DFT results

Ba2Sc4HfZrO12 (Pm) was studied in DFT (PBEsol), where its mean distance from Hf to its 8 nearest neighbours equals 2.248 Å and its mean distance from Zr to its 8 nearest neighbours equals 2.265 Å.